TaLa<sub>2</sub>LiO<sub>6</sub> (space group P2<sub>1</sub>/c) / GGA-PBEsol / lowest q = 0 optical phonon frequency ν<sub>opt</sub> (minus sign if imaginary) 63.72 1/cm / ⟨ε<sub>∞</sub>⟩ 4.818
vanadium(IV) oxide(R), (100) face, slab thickness = 4.5 Å / PW91 / net magnetization 0.33 μ_B/atom
RbHg2 (space group Imma), (100) surface, 10.6 Å film / r²SCAN (remark: doubtful: it includes the strain energy of another functional's geometry) / surface formation energy 0.27 J/m2
CaRb<sub>2</sub>H<sub>4</sub>, (001)-oriented slab, about 15 Å thick, with bromine in place of the outermost hydrogen / WC / theoretical E<sub>g</sub> 3.41 eV
Mo<sub>3</sub>W<sub>2</sub>Nb (space group Amm2) / GGA-PBE / density of states within about 0.2 eV of the Fermi energy 0.483 states/eV per atom
PdTa<sub>2</sub>Se<sub>6</sub> (space group C2/m), nanosheet, 1-layer-thick film / r²SCAN+D3(BJ) / electron work function 5.16 eV
alpha-Fe2O3 (space group R-3c), (0001) surface, 8.8 Å film / optB86b-vdW (remark: doubtful) / electron work function 4.15 eV; vs experiment: work function 5.4 eV (α, single crystal, (0001) face, polished and annealed)
HfPtSe4 (space group P-3m1), Sn substituting for Pt, 1 in 4 / r²SCAN+D3(BJ) (remark: doubtful: the average over energy may be far from the value at the Fermi level itself, and can even change the other way) / density of states within about 0.4 eV of the Fermi energy 0.046 states/eV per atom
ZnCdSSe (space group P3m1), neutral Cd-site vacancy (next to 3 S and 1 Se), 32-site supercell / GGA-PBE / average outward breathing displacement of the defect's nearest neighbours -0.166 angstrom / largest displacement of a host atom 0.230 angstrom
Li4Cl3Br (space group Cmmm), Te substituting for Cl (site 2 of 2), 1 in 12 / RPBE (remark: doubtful: it includes the strain energy of another functional's geometry) / substitutional energy 4.10 eV
Al<sub>3</sub>PAsSb (space group P3m1), neutral As-on-P antisite defect, 24-site supercell / GGA-PBE / theoretical largest energy gap near the Fermi level 0.507 eV / theoretical HOMO-LUMO gap 0.507 eV
CrTiH (space group Amm2) / PET-OMat-S (machine-learned potential) / arithmetic mean of the Voigt and Reuss shear moduli 72.91 GPa / E<sub>Hill</sub> 191.3 GPa / VRH Poisson's ratio 0.312 / longitudinal wave velocity of the polycrystalline aggregate 6.927 km/s / v<sub>t</sub> (polycrystal) 3.623 km/s / θ<sub>D</sub> from the mean sound velocity 559.1 K
InAl<sub>2</sub>ScO<sub>6</sub> (space group R3), neutral Al-site vacancy (site 1 of 2), 40-site supercell / r²SCAN / average outward breathing displacement of the defect's nearest neighbours 0.181 angstrom / largest displacement of a host atom 0.359 angstrom
TiBrCl(100) slab (space group P4/nmm), slab thickness = 4.6 Å / GGA-PBEsol / net magnetization 0.67 μ_B/atom
AlGaInAs<sub>3</sub>(010) slab (space group Imm2), slab thickness = 6.2 Å / HSE06@PBE / theoretical E<sub>g</sub> 0.78 eV
Co<sub>3</sub>MgO<sub>4</sub>(100) slab (space group C2/m), slab thickness = 9.5 Å / rigid-ion Morse (force field) (remark: not the ground state) / surface formation energy 2.50 J/m2